Crystal; Case; Theory; Pb–S distance [Å]
gaseous PbS⁻; doublet, anion of: lead monosulfide; ωB97X-D3(BJ); 2.354